First-principles data

Calculations on Sr8GaSn2 in C2/m with r²SCAN yield an energy of formation of -0.4 eV per atom.

Calculations on cubic Cu7 O12 Sr1 in Im-3, cubic with r²SCAN yield an energy of formation of -0.8 eV per atom.

With r²SCAN, we obtain for orthorhombic Nb1 O7 Pr3 in Cmcm, orthorhombic an energy of formation of -3.5 eV per atom.

Calculations on tetragonal Ir1 Pt2 Zn5 in I4/mmm, tetragonal with r²SCAN yield an energy of formation of -0.4 eV per atom.

Calculations on tetragonal Ru1 V1 W1 in P4/nmm, tetragonal with r²SCAN yield an energy of formation of -0.1 eV per atom.

With r²SCAN, we obtain for tetragonal Cr1 Fe1 V2 in P4/mmm, tetragonal an energy of formation of -0.1 eV per atom.

With r²SCAN, we obtain for BaSr5Ga4 in C2/m an energy of formation of -0.3 eV per atom.

Calculations on LaCo2B2N in I4/mmm with r²SCAN yield an energy of formation of -0.7 eV per atom.

Calculations on rhombohedral Ca2 In1 O8 Rh3 in R3m, rhombohedral with r²SCAN yield an energy of formation of -1.7 eV per atom.

Calculations on Mn2Pd8Si in Immm with r²SCAN yield an energy of formation of -0.4 eV per atom.

Calculations on triclinic Au1 Br1 I1 in P-1, triclinic with r²SCAN+rVV10 yield an energy of formation of -0.1 eV per atom.

With r²SCAN, we obtain for monoclinic Al1 Be1 H5 in C2/c, monoclinic an energy of formation of -0.1 eV per atom.

With r²SCAN, we obtain for hexagonal C1 Ge3 Nd5 in P6_3/mcm, hexagonal an energy of formation of -0.7 eV per atom.

With r²SCAN, we obtain for trigonal Au2 C3 N3 Ti8 in P-3m1, trigonal an energy of formation of -1.2 eV per atom.

With r²SCAN, we obtain for rhombohedral Ce2 Fe17 N3 in R-3m, rhombohedral an energy of formation of -0.3 eV per atom.

With r²SCAN, we obtain for tetragonal Cu2 Pt9 Ti1 in P4/mmm, tetragonal an energy of formation of -0.4 eV per atom.

Calculations on TlSeO4 in R-3 with r²SCAN yield an energy of formation of -0.8 eV per atom.

With r²SCAN, we obtain for hexagonal Ca1 Pd6 Sn4 in P-6m2, hexagonal an energy of formation of -0.6 eV per atom.

With r²SCAN+rVV10, we obtain for C4H10Cl4S2Te in P21 an energy of formation of -0.3 eV per atom.

With r²SCAN, we obtain for orthorhombic Ag1 Y1 Zn2 in Cmcm, orthorhombic an energy of formation of -0.3 eV per atom.

Calculations on ScOF in Pbca with r²SCAN yield an energy of formation of -4.0 eV per atom.

With r²SCAN+U, we obtain for monoclinic Ag2 F8 Ni1 Tl1 in P2/m, monoclinic an energy of formation of -1.8 eV per atom.

With r²SCAN+U, we obtain for orthorhombic At1 Cu1 H1 O4 in Pnma, orthorhombic an energy of formation of -0.7 eV per atom.

Calculations on Ca2CuAg in P4/mmm with r²SCAN yield an energy of formation of -0.1 eV per atom.